Simulation summary

low-density amorphous InGaZnO₄ (4.75 g/cm³), Ga atom (bonded to 4 O; 2.59 Å from the defect) at interstitial H (charge +1; as a hydroxyl; nearest metals Ga at 2.4 Å, Ga at 2.6 Å, Zn at 2.7 Å, Zn at 2.9 Å and In at 3.2 Å) | DFT-r2SCAN (remark: such values missed their lab check; a learned potential made the glass) | gallium-71 quadrupolar coupling C_Q 14.9 MHz | quadrupolar asymmetry parameter ηQ 0.87